First-principles data

Within HSE06 ΔSCF on r2SCAN+rVV10 geometries, a surface Hf atom (bonded to 4 F and O, and to N of the adsorbate; 0.1 Å above the adsorbate-free surface's top heavy atom) beside intact adsorbed Hf(NEtMe)4 on fluorinated monoclinic HfO2(-111), with 18.3 F per nm² (coverage 0.76 per nm²) (remark: its lab check passed, but had no case like this; the surface is metastable, as it has a lower form; its calibration, in a metal, may not carry over; a bond of the surface opens; less sure, as electrons probably drifted into a level that the hole pulls down; less sure for a transition metal in a compound) is found to have a Hf 4f7/2 core ionization energy (relative to the vacuum level of the surface with no adsorbate, calibrated using one experimental peak) of 24.36 eV.